Calculated properties

When AgPb2BrCl4 (C2/m) is calculated with r2SCAN shifted to the HSE06 gap+SOC, the refractive index n (λ → ∞) is 2.26, the high-frequency dielectric constant ε∞ is 5.12, the refractive index at a wavelength of 589 nm is 2.38, the Δn(λ → ∞) is 0.155, the refractive-index anisotropy at 589 nm is 0.185 and the Abbe number Vd is 14. When NaSrI2Br (P2_1/m) is calculated with r2SCAN shifted to the HSE06 gap+SOC, the refractive index n (λ → ∞) is 1.80, the high-frequency dielectric constant ε∞ is 3.25, the refractive index at a wavelength of 589 nm is 1.85, the Δn(λ → ∞) is 0.023, the refractive-index anisotropy at 589 nm is 0.025 and the Abbe number Vd is 26. When Y3(SeO3)4F (P6_3) is calculated with r2SCAN shifted to the HSE06 gap, the refractive index n (λ → ∞) is 1.78, the high-frequency dielectric constant ε∞ is 3.18, the refractive index at a wavelength of 589 nm is 1.81, the Δn(λ → ∞) is 0.027, the refractive-index anisotropy at 589 nm is 0.028 and the Abbe number Vd is 43. When tavorite-type LiMn(PO4)F is calculated with r2SCAN+U shifted to the HSE06 gap, the refractive index n (λ → ∞) is 1.75, the high-frequency dielectric constant ε∞ is 3.05, the refractive index at a wavelength of 589 nm is 1.79, the Δn(λ → ∞) is 0.200, the refractive-index anisotropy at 589 nm is 0.241 and the Abbe number Vd is 23. When Ba2CeGeO6 (Fm-3m) is calculated with r2SCAN shifted to the HSE06 gap, the refractive index n (λ → ∞) is 2.05, the high-frequency dielectric constant ε∞ is 4.22, the refractive index at a wavelength of 589 nm is 2.11, the Abbe number Vd is 27, the photon energy at which the direct absorption coefficient reaches 1 μm⁻¹ is 4.14 eV and the theoretical absorption threshold measured from the band-gap energy is 0.29 eV. When KNdW2O8 (C2/m) is calculated with r2SCAN shifted to the HSE06 gap, the refractive index n (λ → ∞) is 2.02, the high-frequency dielectric constant ε∞ is 4.10, the refractive index at a wavelength of 589 nm is 2.07, the Δn(λ → ∞) is 0.019, the refractive-index anisotropy at 589 nm is 0.022 and the Abbe number Vd is 31. In experiments on KNdW2O8 (C2/c), the refractive index is 1.857 (at 589 nm). We ran r2SCAN+rVV10 shifted to the HSE06 gap on C8H8O14P2Sn4 (P21/c) and found that its refractive index n (λ → ∞) is 1.80, its high-frequency dielectric constant ε∞ is 3.26, its refractive index at a wavelength of 589 nm is 1.84, its Δn(λ → ∞) is 0.030, its refractive-index anisotropy at 589 nm is 0.032 and its Abbe number Vd is 28. When AlTe (R-3m) is calculated with r2SCAN+rVV10 shifted to the HSE06 gap, the refractive index n (λ → ∞) is 2.73, the high-frequency dielectric constant ε∞ is 7.47, the refractive index at a wavelength of 589 nm is 3.03, the Δn(λ → ∞) is 0.142, the refractive-index anisotropy at 589 nm is 0.111 and the photon energy at which the direct absorption coefficient reaches 1 μm⁻¹ is 2.63 eV. We ran r2SCAN shifted to the HSE06 gap+SOC on SrHfTe3 (C2/m) and found that its refractive index n (λ → ∞) is 2.88, its high-frequency dielectric constant ε∞ is 8.28, its refractive index at a wavelength of 589 nm is 3.88, its Δn(λ → ∞) is 0.292, its refractive-index anisotropy at 589 nm is 1.141 and its photon energy at which the direct absorption coefficient reaches 1 μm⁻¹ is 1.66 eV. When Na2MgZr2Se6 (C2/m) is calculated with r2SCAN+rVV10 shifted to the HSE06 gap, the refractive index n (λ → ∞) is 2.68, the high-frequency dielectric constant ε∞ is 7.18, the refractive index at a wavelength of 589 nm is 3.17, the Δn(λ → ∞) is 0.319, the refractive-index anisotropy at 589 nm is 0.646 and the photon energy at which the direct absorption coefficient reaches 1 μm⁻¹ is 2.39 eV. We ran r2SCAN shifted to the HSE06 gap+SOC on LuBiV2O8 (I-4m2) and found that its refractive index n (λ → ∞) is 2.22, its high-frequency dielectric constant ε∞ is 4.91, its refractive index at a wavelength of 589 nm is 2.30, its Δn(λ → ∞) is 0.196, its refractive-index anisotropy at 589 nm is 0.221 and its Abbe number Vd is 19. We ran r2SCAN shifted to the HSE06 gap+SOC on CsMgScI6 (P312) and found that its refractive index n (λ → ∞) is 1.91, its high-frequency dielectric constant ε∞ is 3.65, its refractive index at a wavelength of 589 nm is 1.99, its Δn(λ → ∞) is 0.034, its refractive-index anisotropy at 589 nm is 0.052 and its Abbe number Vd is 13. When CrI2Cl (C2/m) is calculated with r2SCAN+U+rVV10 shifted to the HSE06 gap, the refractive index n (λ → ∞) is 2.34, the high-frequency dielectric constant ε∞ is 5.48, the refractive index at a wavelength of 589 nm is 2.73, the Δn(λ → ∞) is 0.303, the refractive-index anisotropy at 589 nm is 0.588 and the photon energy at which the direct absorption coefficient reaches 1 μm⁻¹ is 2.21 eV. When C12H8N4NiO2 (P21/c) is calculated with r2SCAN+rVV10 shifted to the HSE06 gap, the refractive index n (λ → ∞) is 1.86, the high-frequency dielectric constant ε∞ is 3.46, the refractive index at a wavelength of 589 nm is 1.94, the Δn(λ → ∞) is 0.306, the refractive-index anisotropy at 589 nm is 0.348 and the Abbe number Vd is 12. We ran r2SCAN shifted to the HSE06 gap on Fr5OsO6 (C2/m) and found that its refractive index n (λ → ∞) is 2.39, its high-frequency dielectric constant ε∞ is 5.71, its refractive index at a wavelength of 589 nm is 1.98, its Δn(λ → ∞) is 0.196, its refractive-index anisotropy at 589 nm is 0.313 and its photon energy at which the direct absorption coefficient reaches 1 μm⁻¹ is 1.33 eV. When C14H8Br6 (P-1) is calculated with r2SCAN+rVV10 shifted to the HSE06 gap, the refractive index n (λ → ∞) is 1.94, the high-frequency dielectric constant ε∞ is 3.77, the refractive index at a wavelength of 589 nm is 2.03, the Δn(λ → ∞) is 0.282, the refractive-index anisotropy at 589 nm is 0.370 and the Abbe number Vd is 13. We ran r2SCAN+rVV10 shifted to the HSE06 gap on Sb2S3 (R-3m) and found that its refractive index n (λ → ∞) is 4.13, its high-frequency dielectric constant ε∞ is 17.0, its refractive index at a wavelength of 589 nm is 5.23, its Δn(λ → ∞) is 0.341, its refractive-index anisotropy at 589 nm is 1.571 and its photon energy at which the direct absorption coefficient reaches 1 μm⁻¹ is 1.17 eV. Experimentally, Sb2S3 (Pnma) has an electronic permittivity of 9.5 (along c, 320 K, infrared reflectance). Experimentally, Sb2S3 (amorphous) has a refractive index of 2.943 (at 800 nm, ellipsometry). Experimentally, Sb2S3 (stibnite, Pnma) has a size of the birefringence of 0.61 (single crystal, at 610 nm, difference of two measured principal indices). We ran r2SCAN+U shifted to the HSE06 gap on CaCoRuO6 (P312) and found that its refractive index n (λ → ∞) is 3.11, its high-frequency dielectric constant ε∞ is 9.65, its refractive index at a wavelength of 589 nm is 3.27, its Δn(λ → ∞) is 0.609, its refractive-index anisotropy at 589 nm is 1.578 and its photon energy at which the direct absorption coefficient reaches 1 μm⁻¹ is 1.32 eV. When Rb2SrBe2H8 (R-3m) is calculated with r2SCAN+rVV10 shifted to the HSE06 gap, the refractive index n (λ → ∞) is 1.74, the high-frequency dielectric constant ε∞ is 3.03, the refractive index at a wavelength of 589 nm is 1.78, the Δn(λ → ∞) is 0.019, the refractive-index anisotropy at 589 nm is 0.024 and the Abbe number Vd is 29. When Cd2AsCl2 (P21/c) is calculated with r2SCAN+rVV10 shifted to the HSE06 gap, the refractive index n (λ → ∞) is 2.30, the high-frequency dielectric constant ε∞ is 5.29, the refractive index at a wavelength of 589 nm is 2.49, the Δn(λ → ∞) is 0.014, the refractive-index anisotropy at 589 nm is 0.136 and the photon energy at which the direct absorption coefficient reaches 1 μm⁻¹ is 2.48 eV. We ran r2SCAN shifted to the HSE06 gap on WO3 (Pbcn) and found that its refractive index n (λ → ∞) is 2.27, its high-frequency dielectric constant ε∞ is 5.16, its refractive index at a wavelength of 589 nm is 2.38, its Δn(λ → ∞) is 0.116, its refractive-index anisotropy at 589 nm is 0.164 and its Abbe number Vd is 15. In the lab, WO3 (P21/c) shows a refractive index of 2.5 (single crystal, 298 K, mean of principal indices, modified Chaulnes method), an electronic permittivity of 5 (300 K) and a size of the birefringence of 0.42 (single crystal, 298 K, maximum birefringence, modified Chaulnes method). When AlAsO4 (C2221) is calculated with r2SCAN shifted to the HSE06 gap, the refractive index n (λ → ∞) is 1.55, the high-frequency dielectric constant ε∞ is 2.39, the refractive index at a wavelength of 589 nm is 1.56, the Δn(λ → ∞) is 0.016, the refractive-index anisotropy at 589 nm is 0.017 and the Abbe number Vd is 64. Experiment gives AlAsO4 (trigonal, P3121) a refractive index of 1.596 (at 589.6 nm). We ran r2SCAN+rVV10 shifted to the HSE06 gap on Na2AgBi (Cmcm) and found that its refractive index n (λ → ∞) is 3.64, its high-frequency dielectric constant ε∞ is 13.2, its refractive index at a wavelength of 589 nm is 4.17, its Δn(λ → ∞) is 0.942, its refractive-index anisotropy at 589 nm is 1.287 and its photon energy at which the direct absorption coefficient reaches 1 μm⁻¹ is 1.14 eV. We ran r2SCAN+rVV10 shifted to the HSE06 gap on NdNpO2I2 (P4mm) and found that its refractive index n (λ → ∞) is 2.10, its high-frequency dielectric constant ε∞ is 4.42, its refractive index at a wavelength of 589 nm is 2.16, its Δn(λ → ∞) is 0.126, its refractive-index anisotropy at 589 nm is 0.148 and its Abbe number Vd is 25.